First-principles data

When PdGa [Pm-3m] is calculated with r2SCAN meta-GGA, the density of states within about 0.2 eV of the Fermi level is 0.325 states/eV per atom and the mean Fermi velocity is 9.216 10⁵ m/s. We ran r2SCAN meta-GGA on WCu3Ni4 [I4/mmm, No. 139] and found that its density of states within about 0.2 eV of the Fermi level is 0.562 states/eV per atom. When Sb2AlNAs2 [P-3m1] is calculated with WC, the density of states within about 0.2 eV of the Fermi level is 0.261 states/eV per atom. We ran WC on Heusler HfCo2Sn [Fm-3m] and found that its density of states within about 0.2 eV of the Fermi level is 0.363 states/eV per atom, its mean Fermi velocity is 3.252 10⁵ m/s, its spin polarisation near the Fermi level is 20.36 % and its largest spin moment on one atom is 1.011 μB. When CaNi3Si2 [P6/mmm] (+2% biaxial strain in the (10-10) plane) is calculated with DFT (PBEsol), the density of states within about 0.2 eV of the Fermi level is 0.634 states/eV per atom, the energy relative to the unstrained cell is 9.269 meV/atom and the mean in-plane stress, positive in tension is 5.279 GPa. When Hf6NiGa2 [P-62m, No. 189] (-1.5% uniaxial strain along [0001]) is calculated with DFT-LDA, the density of states within about 0.2 eV of the Fermi level is 1.045 states/eV per atom. We ran vdW-DF-cx on NbMo2S3Te2Se [Cm, No. 8] and found that its density of states within about 0.2 eV of the Fermi level is 0.351 states/eV per atom. When Mg2Sc6O [Fm-3m, No. 225] (-3.6% biaxial strain in the (001) plane, other dimensions held) is calculated with AM05, the density of states within about 0.2 eV of the Fermi level is 1.071 states/eV per atom.